* RhI3 (space group R-3): r²SCAN+rVV10 mean electron mass 2.10 electron masses
* rhombohedral Hf3PrF15 (space group R3m, No. 160): r²SCAN mean electron mass 13.00 electron masses
* monoclinic UEr2Ca3N6 (space group C2/m, No. 12): r²SCAN mean electron mass 4.20 electron masses
* C12H17NO4 (space group P-1): r²SCAN+rVV10 mean electron mass 8.90 electron masses
* triclinic Ga2ZnSeS3 (space group P1, No. 1): r²SCAN mean electron mass 0.24 electron masses
* monoclinic InCmBr6 (space group C2, No. 5): r²SCAN+rVV10 mean electron mass 0.89 electron masses
* tetragonal AlAuTe2 (space group I-42m, No. 121): r²SCAN+rVV10 mean electron mass 0.33 electron masses
* rhombohedral Pu3LiK2O12 (space group R-3m, No. 166): r²SCAN mean electron mass 2.60 electron masses
* triclinic Rb3GePSe7 (space group P-1, No. 2): r²SCAN+rVV10 mean electron mass 2.10 electron masses
* cubic perovskite CsCaF3 (space group Pm-3m): r²SCAN mean electron mass 0.46 electron masses
* triclinic C22H22O4 (space group P-1, No. 2): r²SCAN+rVV10 mean electron mass 7.00 electron masses
* monoclinic OsHoSr2O6 (space group C2/m, No. 12): r²SCAN mean electron mass 0.86 electron masses
* monoclinic BiYBr6 (space group C2, No. 5): r²SCAN+rVV10 mean electron mass 2.20 electron masses
* trigonal PtRb2C2 (space group P-3m1, No. 164): r²SCAN mean electron mass 0.33 electron masses
* C12H16N4NiO4S (space group C2/c): r²SCAN+rVV10 mean electron mass 11.00 electron masses
* Li4NiNbO6 (space group C2): r²SCAN+U mean electron mass 4.20 electron masses
* monoclinic NdCe2Rb3Se6 (space group C2/m, No. 12): r²SCAN+rVV10 mean electron mass 5.10 electron masses
* monoclinic W3SnCs2O12 (space group C2, No. 5): r²SCAN mean electron mass 3.70 electron masses
* triclinic C18H14N2O4S (space group P-1, No. 2): r²SCAN+rVV10 mean electron mass 3.20 electron masses
* monoclinic Rh3RbS5 (space group C2/m, No. 12): r²SCAN mean electron mass 1.60 electron masses
* CdGeI4 (space group C2/m): r²SCAN+rVV10 mean electron mass 0.56 electron masses
* triclinic CuSeO3 (space group P-1, No. 2): r²SCAN mean electron mass 22.00 electron masses
* monoclinic TcCuBr6 (space group C2/m, No. 12): r²SCAN+rVV10 mean electron mass 4.20 electron masses
* monoclinic ReRb2Cs3O6 (space group C2/m, No. 12): r²SCAN mean electron mass 0.98 electron masses